Calculated properties

Au grown on −2%-strained Pd(100) at 470 K and a deposition rate of 100 ML/s by PBE -> activation energy for step descent 0.483 eV
Ag grown on +2%-strained Pd(100) at 405 K and a deposition rate of 100 ML/s by PBE -> activation energy for step descent 0.493 eV
Cu/Pd(100) system at a growth temperature of 320 K and a deposition flux of 2 monolayers/s by VASP (PBE) -> activation energy for step descent 0.515 eV, common logarithm of the number of islands per square centimeter 13.49, bare seed fraction at 1 ML 12.9 %, share of atoms swapped into the seed layer 0.0 %